First-principles data

reaction Ir(C2H4)2(acac)* → Ir(C2H4)(acac)* + C2H4* on Ir(111) precovered with 7.4 Si per nm², 1.61 nm² cell, acac: acetylacetonate by rev-vdW-DF2 (remark: the surface itself rearranges) => Ir-C separation at the saddle point for the dissociating bond 2.81 Å, abs(ν_imag) at the TS, rigid slab 92 cm-1, transition-state net Bader charge of the adsorbate -1.66 e, ZPE correction to the forward barrier -0.02 eV